First-principles data

arsenic, (11-20) surface slab, about 10 Å thick, with Sb for the outermost As by r2SCAN+rVV10 => electron affinity 3.98 eV
YGe<sub>2</sub>NbO<sub>8</sub> [I-4], substitutional In on the Ge site (In<sub>Ge</sub>) (site 1 of 2), 1 in 4 by SCAN => calculated largest E<sub>g</sub> near the Fermi energy 3.280 eV, calculated HOMO-LUMO energy gap ΔE<sub>HL</sub> 0.000 eV